Computed values

formula, space group, case, functional, substitution energy [eV]
FeAl5, I4/mcm, "In_Al (2-fold site), 1 out of 40", r²SCAN+SOC, 0.99
Cs2CaI4, I4/mmm, "Br_I (2-fold site), 1 out of 20", r²SCAN+D3(BJ)-ATM, -0.38